Computed values

r2SCAN+rVV10 predicts that LiNp3Sb5 (space group P63/mcm, No. 193) (remark: the magnetic order is undecided) has a maximum magnetic moment on an individual atom of 3.69 Bohr magnetons, a saturation magnetization of 0.18 T, a spin polarization ratio at the Fermi energy (absolute value) of 11 % and an energy change from FM to the most stable non-FM ordering of -1 meV per magnetic atom.
GGA-PBE predicts that RbEuO2 (space group R-3m) has a maximum magnetic moment on an individual atom of 6.04 Bohr magnetons, a saturation magnetization of 0.95 T, a spin polarization ratio at the Fermi energy (absolute value) of 100 % and an energy change from FM to the most stable non-FM ordering of 1 meV per magnetic atom.
r2SCAN+rVV10 gives ThPaBi (space group I4/mmm, No. 139) (remark: the magnetic order is undecided) a maximum magnetic moment on an individual atom of 0.54 Bohr magnetons, a saturation magnetization of 0.09 T, a spin polarization ratio at the Fermi energy (absolute value) of 25 % and an energy change from FM to the most stable non-FM ordering of 1 meV per magnetic atom.
r²SCAN predicts that Ba3HfRe2O9 (space group P4/mmm) has a maximum magnetic moment on an individual atom of 1.21 Bohr magnetons, a saturation magnetization of 0.00 T and an energy change from FM to the most stable non-FM ordering of -420 meV per magnetic atom.
r²SCAN predicts that Gd2WO6 (space group P2/c, No. 13) has a maximum magnetic moment on an individual atom of 6.83 Bohr magnetons, a saturation magnetization of 0.00 T and an energy change from FM to the most stable non-FM ordering of -4 meV per magnetic atom.
r²SCAN gives Eu2OI2 (space group Ibam) (remark: the magnetic order is undecided) a maximum magnetic moment on an individual atom of 6.68 Bohr magnetons, a saturation magnetization of 1.06 T, a spin polarization ratio at the Fermi energy (absolute value) of 100 % and an energy change from FM to the most stable non-FM ordering of 2 meV per magnetic atom.
r²SCAN predicts that V2ClF3 (space group R-3m) has a maximum magnetic moment on an individual atom of 2.26 Bohr magnetons, a saturation magnetization of 0.00 T and an energy change from FM to the most stable non-FM ordering of -40 meV per magnetic atom.
r²SCAN gives Sr2La2Cu3O10 (space group I4/mmm) a maximum magnetic moment on an individual atom of 0.54 Bohr magnetons, a saturation magnetization of 0.00 T, a spin polarization ratio at the Fermi energy (absolute value) of 0.0 % and an energy change from FM to the most stable non-FM ordering of -9.7 meV per magnetic atom.